| Formula | Symmetry | Case | Method | Remark | Result |
|---|---|---|---|---|---|
| ZrMo3S6Te2 | P3m1 | neutral Mo-on-Te antisite (site 1 of 2), 36-atom cell, from the pure elements | vdW-DF-cx | doubtful: it includes the strain energy of another functional's geometry | defect formation energy 3.97 eV |
| Sr4Zn | I4/m | (001)-oriented surface, thickness t = 8.0 Å | DFT-r2SCAN | - | workfunction 2.58 eV |
| Na6Ca3Ge3Se2Br16 | P1 | close pair | DFT-HSE06 | - | cell parameter a 7.270 Å; b 7.500 Å; c 19.64 Å; shortest Se···Se pair distance d_min 4.029 Å |
| Pd2B | Pnnm | (010) surface, 7.6 Å film | r2SCAN+SOC | doubtful | DOS near E_F (about ±0.2 eV) 0.295 states/eV per atom |
| Ta2Mo | P4/nmm | (001)-oriented surface, thickness t = 9.8 Å | DFT-r2SCAN | - | DOS near E_F (about ±0.2 eV) 1.051 states/eV per atom |
| MoPt5 | Cmmm | (010)-oriented surface, thickness t = 11.8 Å | TM | - | workfunction 5.20 eV |
| PrIrGe | Pnma | - | HSE12s | - | calculated energy gap 0.00 eV |
| Ti2Mo5 | R-3m | - | EAM (force field) | - | lowest zone-center optical phonon frequency (negative if imaginary) 152.9 cm^-1 |
| In2S3 | Imm2 | (110) surface, 11.2 Å film | HISS | - | VBM depth below vacuum 7.67 eV |
| RuAl8 | I4/mmm | (101)-oriented surface, thickness t = 14.2 Å | r2SCAN+SOC | - | DOS near E_F (about ±0.2 eV) 0.406 states/eV per atom |
| MgCdZnO3 | P6_3mc | neutral Zn_{Mg} defect, 48-site supercell, all Δμ = 0 relative to the elemental phases | DFT-PBEsol | - | defect formation energy 2.36 eV |
| La2Rh3ZnP4 | P-4m2 | Mg_{Zn} defect, 1 out of 4 | DFT-PBEsol | - | DOS near E_F (about ±0.4 eV) 0.372 states/eV per atom |